Computed values

Formula	Space group	System	Method	Result	expt.
hexagonal close-packed Ti	-	(0001) surface, 6.9 Å film	PET-OMAD-S (machine-learned potential)	E_surf 1.97 J/m^2	Ti (P63/mmc): mean surface energy = 1.7 J/m²
LiNbO3-type ZnGeO₃	R3c	-	PET-OMat-S+D3(BJ) (machine-learned potential)	cell volume per atom 9.8 Å3/atom	-